Calculated properties

HSE06@PBE gives the (001) surface of LiAlO2 (P41212) (9.4 Å film) a calculated band gap of 5.45 eV. HSE06@PBE gives ZrGeO4 (Cmmm) a calculated band gap of 3.24 eV.